First-principles data

Compound & Case & Functional & Remark & Segregation energy from the same defect in bulk NiAl (negative if bound) [eV] \\
\hline
diffusion of the pair of substitutional S and a vacancy on Ni sites along the coincidence interface of NiAl(110) with Ta-terminated WC-type TaN(0001) & matched at 13:20 surface cells, rotated by 16.1°, TaN strained by 1.5% and -0.6% & PBEsol & the same calculation in r2SCAN missed its lab check; an idealized interface & -2.42 \\